Within r²SCAN, Al in place of Si at the interface of PtSi(001) on Si(001) (0.84×10¹⁴ per cm²) (remark: the Fermi level reaches a band edge; an idealized interface; this method failed its lab check) is found to have a shift of the electron barrier (doped less clean) of -0.09 eV.

Within r²SCAN, Ge_Si at the Ti5Si3(10-11)/Si(001) interface (1.69 x 10^14 cm^-2) (remark: an idealized interface; this method failed its lab check) is found to have a shift of the electron barrier (doped less clean) of -0.01 eV.

interstitial Cl at the HfSi2(010)/Si(001) interface (1.69 x 10^14 cm^-2) was studied in r²SCAN (remark: another sort of site lies lower; a lone dopant may differ; an idealized interface; this method failed its lab check), where its shift of the electron barrier (doped less clean) equals 0.12 eV.

Within r²SCAN, F as an interstitial at the interface of NiSi(001) on Si(001) (1.12×10¹⁴ per cm²) (remark: another sort of site lies lower; a nearly equal site gives another shift; an idealized interface; this method failed its lab check) is found to have a shift of the electron barrier (doped less clean) of 0.03 eV.

Within HSE, Al_Si at the Y3Si5(0001)/Si(111) interface (1.3 x 10^14 cm^-2) (remark: an idealized interface; the same calculation in r2SCAN failed its lab check) is found to have a shift of the electron barrier (doped less clean) of 0.30 eV.

Within HSE, In_Ge at the NiGe(010)/Ge(001) interface (1.55 x 10^14 cm^-2) (remark: a coarse k-mesh; an idealized interface; the same calculation in r2SCAN failed its lab check) is found to have a shift of the electron barrier (doped less clean) of 0.05 eV.

Mg impurity on the Ga site at the interface between TiN(111) and GaN(10-10) (0.76 x 10^14 cm^-2) was studied in r²SCAN (remark: an idealized interface; this method failed its lab check on Si and Ge), where its shift of the electron barrier (doped less clean) equals 0.20 eV.

interstitial H at the TiC(111)/4H-SiC(0001) interface (0.76 x 10^14 cm^-2) was studied in r²SCAN (remark: a nearly equal site gives another shift; an idealized interface; this method failed its lab check on Si and Ge), where its shift of the electron barrier (doped less clean) equals -0.02 eV.

Within r²SCAN, Si substituting for Ga at the Pd(001)/GaN(0001) interface (1.42 x 10^14 cm^-2) (remark: carriers limit the shift; a lone dopant may differ; an idealized interface; this method failed its lab check on Si and Ge) is found to have a shift of the electron barrier (doped less clean) of -0.60 eV.

F as an interstitial at the interface of TiC(111) on 4H-SiC(000-1) (3.05×10¹⁴ per cm²) was studied in HSE (remark: a lone dopant may differ; an idealized interface; the same calculation in r2SCAN failed its lab check on Si and Ge), where its shift of the electron barrier (doped less clean) equals 0.75 eV.

interstitial H at the MoSi2(001)/Si(110) interface (1.59 x 10^14 cm^-2) was studied in r²SCAN (remark: an idealized interface; this method failed its lab check), where its shift of the electron barrier (doped less clean) equals -0.02 eV.

Within r²SCAN, Y in place of Ni at the interface of NiSi(001) on Si(001) (0.56×10¹⁴ per cm²) (remark: another sort of site lies lower; an idealized interface; this method failed its lab check) is found to have a shift of the electron barrier (doped less clean) of -0.11 eV.

Within r²SCAN, P_Si at the TiSi(010)/Si(110) interface (1.59 x 10^14 cm^-2) (remark: an idealized interface; this method failed its lab check) is found to have a shift of the electron barrier (doped less clean) of -0.02 eV.

B substituting for Si at the Mo(110)/4H-SiC(0001) interface (1.22 x 10^14 cm^-2) was studied in HSE (remark: a lone dopant may differ; an idealized interface; the same calculation in r2SCAN failed its lab check on Si and Ge), where its shift of the electron barrier (doped less clean) equals -0.15 eV.

Within r²SCAN, Si impurity on the Ga site at the interface between HfN(111) and GaN(0001) (0.71 x 10^14 cm^-2) (remark: an idealized interface; this method failed its lab check on Si and Ge) is found to have a shift of the electron barrier (doped less clean) of -0.08 eV.

Within HSE, Ga-for-Ge/Si substitution at the Ti5Si3(0001)/Si0.5Ge0.5(111) heterointerface (1.88 x 10^14 cm^-2) (remark: another sort of site lies lower; an idealized interface; the same calculation in r2SCAN failed its lab check) is found to have a shift of the electron barrier (doped less clean) of 0.08 eV.

F_i at the NiSi0.5Ge0.5(010)/Si0.5Ge0.5(001) interface (0.81 x 10^14 cm^-2) was studied in r²SCAN (remark: another sort of site lies lower; a nearly equal site gives another shift; the Fermi level reaches a band edge; an idealized interface; this method failed its lab check), where its shift of the electron barrier (doped less clean) equals 0.02 eV.

S_Si at the NiSi(100)/Si(111) interface (1.3 x 10^14 cm^-2) was studied in HSE (remark: an idealized interface; the same calculation in r2SCAN failed its lab check), where its shift of the electron barrier (doped less clean) equals -0.07 eV.

Al substituting for Si at the Mo(110)/4H-SiC(0001) interface (0.61 x 10^14 cm^-2) was studied in r²SCAN (remark: an idealized interface; this method failed its lab check on Si and Ge), where its shift of the electron barrier (doped less clean) equals 0.23 eV.

Within r²SCAN, P substituting for Si at the Al(001)/Si(001) interface (0.42 x 10^14 cm^-2) (remark: an idealized interface; this method failed its lab check) is found to have a shift of the electron barrier (doped less clean) of -0.02 eV.

Within r²SCAN, In_(Ge,Si) at the C49-TiSi2(010)/Si0.5Ge0.5(001) interface (0.81 x 10^14 cm^-2) (remark: a nearly equal site gives another shift; the Fermi level reaches a band edge; an idealized interface; this method failed its lab check) is found to have a shift of the electron barrier (doped less clean) of 0.12 eV.

Within HSE, As-doped TiC(111)/4H-SiC(000-1) interface (As on Si site) (3.05 x 10^14 cm^-2) (remark: a nearly equal site gives another shift; the Fermi level reaches a band edge; an idealized interface; the same calculation in r2SCAN failed its lab check on Si and Ge) is found to have a shift of the electron barrier (doped less clean) of -0.71 eV.

substitutional Y on the Ti site at the C49-TiSi2(021)/Si(110) interface (0.6 x 10^14 cm^-2) was studied in r²SCAN (remark: an idealized interface; this method failed its lab check), where its shift of the electron barrier (doped less clean) equals -0.01 eV.

Within r²SCAN, S_Ge at the NiGe(212)/Ge(001) interface (0.78 x 10^14 cm^-2) (remark: a nearly equal site gives another shift; the Fermi level reaches a band edge; an idealized interface; this method failed its lab check) is found to have a shift of the electron barrier (doped less clean) of -0.10 eV.